Computed values

rhombohedral Tl2GeTe3O12 [R-3m]
functional: r²SCAN
energy separation between the two highest valence bands: 0.01 eV

Rb2TeI2Br4 [I4/m]
functional: r2SCAN+rVV10
energy separation between the two highest valence bands: 0.71 eV

triclinic C14H15NO2S [P-1]
functional: r2SCAN+rVV10
energy separation between the two highest valence bands: 0.33 eV

triclinic C30H26F8N4O2 [P-1]
functional: r2SCAN+rVV10
energy separation between the two highest valence bands: 0.00 eV

monoclinic AsTeS3 [P21/c]
functional: r2SCAN+rVV10
energy separation between the two highest valence bands: 0.35 eV

cubic Cs2SrPuO6 [Fm-3m]
functional: r²SCAN
energy separation between the two highest valence bands: 0.00 eV

Ho(IO3)3 [P21/c]
functional: r²SCAN
energy separation between the two highest valence bands: 0.00 eV

Na4Sr2SiP4 [Cc]
functional: r²SCAN
energy separation between the two highest valence bands: 0.00 eV

trigonal K3NaAg2H6 [P-3m1]
functional: r²SCAN
energy separation between the two highest valence bands: 0.00 eV

orthorhombic TlAsO4 (thallic arsenate) [Cmcm]
functional: r²SCAN
energy separation between the two highest valence bands: 0.00 eV

AgBiP2O7 [P21/c]
functional: r²SCAN
energy separation between the two highest valence bands: 0.00 eV

orthorhombic SrTaO2N (strontium tantalum oxynitride) [Pmn21]
functional: r²SCAN
energy separation between the two highest valence bands: 0.00 eV

monoclinic C12H15NO5S [P21]
functional: r2SCAN+rVV10
energy separation between the two highest valence bands: 0.11 eV

Ba8SrB6N12 [Pm-3m]
functional: r²SCAN
energy separation between the two highest valence bands: 0.00 eV

monoclinic Ag2ZrS3 [Cc]
functional: r²SCAN
energy separation between the two highest valence bands: 0.64 eV

monoclinic RbMgSbS3 [P21/m]
functional: r2SCAN+rVV10
energy separation between the two highest valence bands: 0.00 eV